{"compound": "MoAl3 intermetallic", "space_group": "Immm", "method": "r²SCAN", "shear elastic modulus [GPa]": 97, "tensile modulus [GPa]": 239}
{"compound": "MgZn2(AsO4)2", "space_group": "P21/c", "method": "r²SCAN", "shear elastic modulus [GPa]": 33, "tensile modulus [GPa]": 86}